Q: What does r²SCAN + SOC give for Tl3OAt [P63/mmc]?
A: The r2SCAN band gap with spin-orbit coupling is 1.10 eV.

Task: estimate the r²SCAN+rVV10 result for C24H23BrO3 [P1].
Answer: C11 12.8 GPa, C12 9.1 GPa, C13 9.3 GPa, C22 23.4 GPa, C23 8.5 GPa and C33 18.8 GPa

Q: What does r²SCAN give for CaTaIr2 [P4/mmm]?
A: The occupation n_5d per Ta atom is 3.8, the Ta 5d-band center vs. EF (occupied states) is -4.17 eV, the occupation n_5d per Ir atom is 8.1 and the Ir 5d-band center vs. EF (occupied states) is -3.20 eV.

Task: estimate the r²SCAN+rVV10 result for Ca6Bi3P [P21/c].
Answer: shortest Ca–P bond length 2.81 Å and shortest Ca–Bi bond length 3.08 Å

Q: What does r²SCAN give for CaSc3Ga4 [P4/mmm]?
A: The abs(CQ) for Ga is 1.74 MHz and the highest zero-field quadrupole resonance frequency of the Ga nuclei is 0.893 MHz.

Q: What does r²SCAN+rVV10 give for C12H10CdN6O3 [P-1]?
A: The electric field gradient (EFG) Vzz at cadmium nuclei is -4.58 ×10²¹ V/m² and the asymmetry parameter η of the Cd EFG tensor is 0.37.

Task: estimate the r²SCAN shifted to the HSE06 gap result for RbKCdSn [Amm2].
Answer: refractive index at 589 nm for light polarized along a 4.38, n (E ∥ b, λ = 589 nm) 2.40 and refractive index along the c axis at 589 nm 4.87

Task: estimate the r²SCAN result for Mg2CoCr3S8 [R-3m].
Answer: shortest Co–S bond length 2.32 Å, shortest Mg–S bond length 2.39 Å and shortest Cr–S bond length 2.40 Å

Task: estimate the HSE06 result for RbCa2ReN4 [Pmn21].
Answer: calculated E_gap 3.95 eV

Task: estimate the r²SCAN result for K2PbSc2O6 [C2/m].
Answer: hole effective mass at 6° from the a axis 3.3 m_e, b-axis hole mass mh,b 4.1 m_e and effective mass of holes at 6° to the ab-plane normal 12 m_e

Q: What does r²SCAN give for Ca2AuAl [Amm2]?
A: The CIELAB lightness L* is 83, the colour parameter a* is 0.00, the b* value is 11 and the C*ab is 11.

Task: estimate the r²SCAN result for NaCu2AsSe4 [I-42m].
Answer: VB1–VB2 splitting 0.08 eV